DFT results

We ran PBEsol on r2SCAN geometries on Cr on Si's site in RuSi [Pm-3m] (remark: not checked against measurements) and found that its heat of solution of chromium (references: bulk Cr and bulk Si) is 1.26 eV.
We ran optB86b-vdW on r2SCAN geometries on a Zr-for-Ti substitution (ZrTi) in RuTi [Pm-3m] (Δμi ≤ 0 and vacancy E_f ≥ 0 as the only bounds on the rich limits, no limits from other compounds) (remark: not checked against measurements) and found that its Zr impurity formation energy in the Ru-rich limit, referenced to bulk Zr is -0.97 eV and its Zr impurity formation energy in the Ti-rich limit, referenced to bulk Zr is 0.56 eV.
When Pt on Ta's site in Ta4N5 [I4/m] is calculated with r2SCAN meta-GGA (remark: not checked against measurements), the heat of solution of platinum (references: bulk Pt and bulk Ta) is 5.17 eV.
When a Ti-for-Ru substitution (TiRu) in Ru2Al3 [I4/mmm] (Δμi ≤ 0 and vacancy E_f ≥ 0 as the only bounds on the rich limits, no limits from other compounds) is calculated with optB86b-vdW on r2SCAN geometries (remark: not checked against measurements), the Ti impurity formation energy in the Ru-rich limit, referenced to bulk Ti is 0.92 eV and the Ti impurity formation energy in the Al-rich limit, referenced to bulk Ti is -0.75 eV.
We ran RPBE on r2SCAN geometries on a Sc-for-Ti substitution (ScTi) in dititanium nitride [P42/mnm] (Δμi ≤ 0 and vacancy E_f ≥ 0 as the only bounds on the rich limits, no limits from other compounds) (remark: not checked against measurements) and found that its Sc impurity formation energy in the Ti-rich limit, referenced to bulk Sc is 0.45 eV and its Sc impurity formation energy in the N-rich limit, referenced to bulk Sc is -1.32 eV.
When an Ca atom dissolved interstitially in amorphous In2O3 (in charge state +2, EF = (E_VBM + E_CBM)/2, averaged over the most favourable site per cell) is calculated with r2SCAN meta-GGA (remark: not checked against measurements; a learned potential made the glass), the solution energy relative to bulk Ca is -5.66 eV and the incorporation energy relative to an isolated Ca atom is -7.77 eV.
When a Fe-for-C substitution (Fe_{C}) in vanadium aluminum carbide [P63/mmc] is calculated with RPBE on r2SCAN geometries (remark: not checked against measurements), the heat of solution of iron (references: bulk Fe, diamond-phase carbon) is 4.42 eV.
When an extra Rh atom in amorphous La2O3 (charge +2, Fermi level at mid-gap, mean over cells' lowest sites) is calculated with r2SCAN meta-GGA (remark: not checked against measurements; a learned potential made the glass; the glass settled further in some cells), the solution energy relative to bulk Rh is 1.60 eV and the incorporation energy relative to an isolated Rh atom is -3.80 eV.
We ran r2SCAN meta-GGA on a Mo-for-Si substitution (MoSi) in palladium silicide [P-62m] (energetically preferred site among the inequivalent ones) (remark: not checked against measurements) and found that its heat of solution of molybdenum (references: bulk Mo and bulk Si) is 3.50 eV.
We ran RPBE on rescaled r2SCAN geometries on the V_Si–O complex in vanadium disilicide [P6222] (O with 1 Si and 2 V neighbors, including Si vacancy formation, chemical potentials from gaseous O2 for O and the pure element for Si) (remark: not checked against measurements) and found that its dissolution energy neglecting zero-point vibrations is 0.80 eV and its ΔE_sol (with r2SCAN ZPE correction) is 0.84 eV.
We ran r2SCAN meta-GGA on a Ca-for-Si substitution (CaSi) in iridium monosilicide [Pnma] (remark: not checked against measurements; may not be converged with the cell's size) and found that its heat of solution of calcium (references: bulk Ca and bulk Si) is 2.75 eV.
When F trapped at a vacancy of Si in Ti5Si3 [P63/mcm] (F next to 3 Ti, including the vacancy's formation, F taken from HF with release of H2, removed Si referred to the pure element) is calculated with r2SCAN+rVV10 on rescaled r2SCAN geometries (remark: not checked against measurements), the dissolution energy neglecting zero-point vibrations is 2.51 eV and the ΔE_sol (with r2SCAN ZPE correction) is 2.44 eV.
We ran r2SCAN meta-GGA on In in an interstitial position (In_{i}) in tantalum hemicarbide [P-3m1] (remark: not checked against measurements; it pushes an atom of C off its site) and found that its solution energy of In relative to bulk In is 9.07 eV.
We ran r2SCAN+rVV10 on rescaled r2SCAN geometries on the V_Ta–Ar complex in tantalum nitride [P-6m2] (Ar surrounded by 6 N and 8 Ta, including the cost of creating the vacancy, relative to gas-phase Ar and pure elemental Ta) (remark: not checked against measurements) and found that its dissolution energy neglecting zero-point vibrations is 10.49 eV and its ΔE_sol (with r2SCAN ZPE correction) is 10.55 eV.
We ran r2SCAN meta-GGA on a Mn-for-Ti substitution (MnTi) in TiTaN2 [I41/amd] (alloy with ordered site occupancies) (remark: not checked against measurements) and found that its heat of solution of manganese (references: bulk Mn and bulk Ti) is 2.28 eV.
We ran PBEsol on r2SCAN geometries on a Pd-for-Zr substitution (PdZr) in zirconium diboride [P6/mmm] (Δμi ≤ 0 and vacancy E_f ≥ 0 as the only bounds on the rich limits, no limits from other compounds) (remark: not checked against measurements; may not be converged with the cell's size) and found that its Pd impurity formation energy in the Zr-rich limit, referenced to bulk Pd is 5.09 eV and its Pd impurity formation energy in the B-rich limit, referenced to bulk Pd is 1.84 eV.